First-principles data

* a-InGaZnO4, O atom (bonded to 1 In, 1 Ga and 1 Zn at 1.84 to 2.13 Å), quenched structure 8, no defects: r2SCAN (remark: such values missed their lab check; a learned potential made the glass; the sign means little, as η is near 1) C_Q(¹⁷O) 3.48 MHz, quadrupole asymmetry parameter η 0.90